Computed values

A nanosheet of InGaTe₂ (P3m1) (1 layer) was studied in r2SCAN+D3(BJ) (remark: doubtful), where its valence band maximum below the vacuum level equals 5.5 eV.
A neutral vanadium vacancy (site 2 of 3) in ZrV₃Mo₂N₆ (P3m1) (48-atom cell) was studied in TM, where its near-Fermi-level density of states (DOS, window half-width ≈ 0.4 eV) equals 0.519 states/eV per atom.
Within LDA, HfZn3Al3 (R-3m) is found to have a near-Fermi-level density of states (DOS, window half-width ≈ 0.4 eV) of 0.346 states/eV per atom.
An O-for-C substitution in Mo₂Ga₂C (P6₃/mmc) (25% O) was studied in GAM (remark: doubtful: the cells may differ in a second way, such as a distortion that only some of them made, so their differences needn't come from the stated change), where its near-Fermi-level density of states (DOS, window half-width ≈ 0.4 eV) equals 0.473 states/eV per atom.
Within HSE12s, a TiIrCoSi(110) slab (F-43m) (8.3 Å film) (remark: not the ground state; doubtful) is found to have a magnetic moment of 0.0 Bohr magnetons per atom.
Within r²SCAN, Au₅Ag₂Cu (I4/mmm) is found to have an atomic volume of 17 A^3/atom.
A neutral O vacancy (site 3 of 4) in LiFeW₂O₈ (C2/c) (48-atom cell, from the pure elements) was studied in GGA-PBEsol (remark: not the ground state), where its formation energy equals 3.3 eV.
an IrAg₂Zn₈(001) slab (Immm) (5.7 Å film) was studied in HSE, where its workfunction equals 3.9 eV.